Computed values

formula	symmetry	system	theory	remark	result
hexagonal CW	P-6m2	WC-type, equibiaxial tensile strain in the (11-20) plane, relaxed along the plane normal	r2SCAN meta-GGA	-	mean in-plane Cauchy stress at a biaxial strain of 0.8% 7.26 GPa; mean in-plane Cauchy stress at a biaxial strain of 2% 17.6 GPa; mean in-plane Cauchy stress at a biaxial strain of 4% 32.7 GPa; mean in-plane Cauchy stress at a biaxial strain of 6% 45.2 GPa; mean in-plane Cauchy stress at a biaxial strain of 8% 55.1 GPa; mean in-plane Cauchy stress at a biaxial strain of 10% 62.3 GPa
NbAl3	I4/mmm	D022 structure, in biaxial tension in (110), equal strains in the plane, free along its normal	RPBE	past the first instability in r2SCAN	mean in-plane Cauchy stress at a biaxial strain of 14% 21.2 GPa; mean in-plane Cauchy stress at a biaxial strain of 16% 21.7 GPa; mean in-plane Cauchy stress at a biaxial strain of 18% 21.9 GPa; mean in-plane Cauchy stress at a biaxial strain of 20% 21.8 GPa; mean in-plane Cauchy stress at a biaxial strain of 22% 21.6 GPa; mean in-plane Cauchy stress at a biaxial strain of 24% 21.1 GPa
cubic AsB	F-43m	(111) equi-biaxial tensile straining with free Poisson relaxation perpendicular to the plane	RPBE	-	mean in-plane Cauchy stress at a biaxial strain of 0.8% 2.59 GPa; mean in-plane Cauchy stress at a biaxial strain of 2% 6.11 GPa; mean in-plane Cauchy stress at a biaxial strain of 4% 11.1 GPa; mean in-plane Cauchy stress at a biaxial strain of 6% 15.1 GPa; mean in-plane Cauchy stress at a biaxial strain of 8% 18.2 GPa; mean in-plane Cauchy stress at a biaxial strain of 10% 20.6 GPa